First-principles data

Formula & Symmetry & Functional & Remark & Result \\
\hline
Ru(0001)/1L-WSi2N4 contact & - & r2SCAN+rVV10 & - & work of adhesion W_adh for rigid separation 0.499 J/m^2; interfacial spacing 3.13 angstrom; contact work function 4.99 eV; change in E_vac after adding the 2D layer -1.20 eV \\
CaIr/a-HfO2 & - & DFT-r2SCAN & a learned potential made the glass; this method failed a lab check: effective work function on HfO₂ & gate electrode EWF 3.36 eV \\
rhombohedral YI3(0001) on top of cubic GeTe(111) & - & r2SCAN+rVV10 with HSE06 band edges & - & valence-band edge of YI3 above that of GeTe -2.51 eV; conduction-band edge of YI3 above that of GeTe 0.584 eV \\
rhombohedral TlBiS2(0001) on top of rhombohedral GeSb2Te4(0001) & - & r2SCAN+rVV10 with HSE06 band edges & - & valence-band edge of TlBiS2 above that of GeSb2Te4 0.175 eV; conduction-band edge of TlBiS2 above that of GeSb2Te4 0.344 eV \\
orthorhombic SrCaSn(001) with a tetragonal Ca3BN3(110) overlayer & - & r2SCAN+rVV10 & - & work of separation 1.21 J/m^2; shortest interatomic distance across the interface 2.46 angstrom; interface dipole potential step ΔV -0.878 eV \\
1:2 ordered perovskite Ba3MgNb2O9(11-20) with a face-centered cubic Rh(111) overlayer & - & r2SCAN+rVV10 & - & shortest interatomic distance across the interface 2.03 angstrom; interface dipole potential step ΔV 1.52 eV \\
cubic SrZrO3(100) on top of cubic InP(100), lattice match 2 & - & r2SCAN+rVV10 with HSE06 band edges & - & valence-band edge of SrZrO3 above that of InP -1.48 eV; conduction-band edge of SrZrO3 above that of InP 1.99 eV \\
rhombohedral RbDyS2(10-11) on top of tetragonal SnO2(100) & - & r2SCAN+rVV10 with HSE06 band edges & 4f levels left out & valence-band edge of RbDyS2 above that of SnO2 2.38 eV; conduction-band edge of RbDyS2 above that of SnO2 2.67 eV \\
P2/c ZnWO4(110) on P3121 AlAsO4(01-12), fit 3 & - & r2SCAN+rVV10 & - & shortest interatomic distance across the interface 1.66 angstrom \\
vertical WTeS/MoSeTe heterostructure of monolayers & - & r2SCAN+rVV10 with HSE06 band edges & - & conduction-band edge of WTeS above that of MoSeTe -0.893 eV \\
BaAlGe & P-6m2 & DFT-r2SCAN & - & density 4.61 g/cm³; energy above the convex hull of competing phases -22 meV/atom; E_coh per atom 3.74 eV per atom; DOS at the Fermi level 0.46 per eV per atom \\
cubic GaAs(110) with a cubic Lu2Ti2O7(110) overlayer & - & r2SCAN+rVV10 & - & work of separation 0.467 J/m^2; shortest interatomic distance across the interface 1.90 angstrom; interface dipole potential step ΔV -1.68 eV \\
vertical BN/PtSeS heterostructure of monolayers & - & r2SCAN+rVV10 with HSE06 band edges & this method failed a lab check: barrier for holes & valence-band edge of PtSeS above that of BN 0.0144 eV \\
hexagonal NdGa2(10-12) with a tetragonal Sn(100) overlayer, lattice match 4 & - & r2SCAN+rVV10 & - & work of separation 1.80 J/m^2; shortest interatomic distance across the interface 2.71 angstrom; junction contact potential 1.35 eV \\
cubic SnTe(100) with a cubic TiRu(110) overlayer & - & r2SCAN+rVV10 & this method failed a lab check: work of separation & work of separation 2.38 J/m^2 \\
film of Sb(0001) on thortveitite-type Y2Si2O7(111) & - & r2SCAN+rVV10 & this method failed a lab check: a work of adhesion's change between two substrates & work of separation 0.370 J/m^2; adhesion work (no more than twice the surface energy of the metal) 0.369 J/m^2; equilibrium wetting angle θeq 76.8 deg \\
Sr0.5Ca0.5Hf0.25Sn0.75O3/LaScO3 interface on BaSn0.5Ge0.5O3(001) & - & a dielectric-dependent hybrid + spin-orbit coupling & this method failed a lab check: barrier for electrons & conduction-band edge of LaScO3 above that of Sr0.5Ca0.5Hf0.25Sn0.75O3 1.46 eV \\
orthorhombic InSbS3(001) on top of tetragonal InGaSb2(100) [zincblende (110)] & - & r2SCAN+rVV10 with HSE06 band edges & - & valence-band edge of InSbS3 above that of InGaSb2 -1.81 eV; conduction-band edge of InSbS3 above that of InGaSb2 0.226 eV \\
cubic PbTe(110) with a cubic LaH2(110) overlayer, lattice match 2 & - & r2SCAN+rVV10 & - & shortest interatomic distance across the interface 2.89 angstrom; interface dipole potential step ΔV -2.06 eV \\
cubic BeSe(110) with a hcp Er(10-11) overlayer & - & r2SCAN+rVV10 & - & shortest interatomic distance across the interface 2.72 angstrom; interface dipole potential step ΔV -0.813 eV \\
t-HfO2(100) on top of cubic VFeSb(110), lattice match 2 & - & r2SCAN+rVV10 with HSE06 band edges & - & valence-band edge of HfO2 above that of VFeSb -3.56 eV; conduction-band edge of HfO2 above that of VFeSb 1.30 eV \\
hexagonal Sc5Ge3(10-10) with a body-centered cubic Li(110) overlayer, lattice match 2 & - & r2SCAN+rVV10 & - & work of separation 1.67 J/m^2; shortest interatomic distance across the interface 2.57 angstrom; junction contact potential -1.36 eV \\
fcc Cu(111) contact to cubic K2Se(111), lattice match 2 & - & r2SCAN+rVV10 with HSE06 band edges & this method failed a lab check: a barrier's change between two metals on one substrate & n-type barrier height -0.00915 eV; p-type barrier height 2.97 eV \\
rhombohedral Ti8C5(01-12) with a NaCl-type ErAs(100) overlayer & - & r2SCAN+rVV10 & - & work of separation 1.81 J/m^2; shortest interatomic distance across the interface 2.50 angstrom; junction contact potential 0.410 eV \\
Ccce AuSn4(010) on P42/ncm AuBr(001) & - & r2SCAN+rVV10 with HSE06 band edges & this method failed a lab check: a barrier's change between two metals on one substrate & n-type barrier height 1.16 eV; p-type barrier height 1.34 eV \\
film of Rh(001) on Ca-ended orthorhombic perovskite-type CaSnO3(010) & - & r2SCAN+rVV10 & this method failed a lab check: a work of adhesion's change between two substrates & work of separation 1.29 J/m^2; adhesion work (no more than twice the surface energy of the metal) 1.29 J/m^2; equilibrium wetting angle θeq 126 deg \\
ZnC4H2O4·2H2O & P21/c & r2SCAN+rVV10 & - & density 2.42 g/cm³; energy above the convex hull of competing phases 121 meV/atom; E_coh per atom 4.66 eV per atom \\
Zn0.75Mg0.25Se/Ge0.875Sn0.125 interface on GaAs(110) & - & HSE06 + spin-orbit coupling & this method failed a lab check: barrier for electrons & conduction-band edge of Ge0.875Sn0.125 above that of Zn0.75Mg0.25Se -0.304 eV \\
cubic BaSe(100) with an orthorhombic PtF4(010) overlayer & - & r2SCAN+rVV10 & - & work of separation 1.67 J/m^2; shortest interatomic distance across the interface 2.48 angstrom; interface dipole potential step ΔV 5.40 eV \\
AlP/In0.4375Al0.4375Ga0.125P interface on GaAs(001) & - & HSE06 + spin-orbit coupling & - & conduction-band edge of In0.4375Al0.4375Ga0.125P above that of AlP 0.438 eV; valence-band edge of AlP above that of In0.4375Al0.4375Ga0.125P -0.160 eV; theoretical band gap of AlP 1.89 eV; theoretical band gap of In0.4375Al0.4375Ga0.125P 2.16 eV \\
tetragonal Sr4P2O(001) with a hexagonal WN(0001) overlayer & - & r2SCAN+rVV10 & - & shortest interatomic distance across the interface 2.37 angstrom; interface dipole potential step ΔV 3.22 eV \\
Ni7PtSi8 & P-1 & DFT-r2SCAN & - & G 91 GPa; Young's modulus E 233 GPa \\